DFT results

When Na in an interstitial position in quartz (SiO<sub>2</sub>) in P3<sub>2</sub>21 (overall spin moment 0 μB when the defect charge is +1, 1 μB when it is 0) is calculated with HISS + one-dimensional multiphonon theory with HSE06 coupling (remark: one charge is never the lowest (negative U); one vibration describes it poorly; from an extrapolated curve; other routes probably dominate; such values missed their lab check badly, and real capture can be far faster), the direct multiphonon electron capture cross-section at 300 K, charge state +1 is 5.9e-22 cm².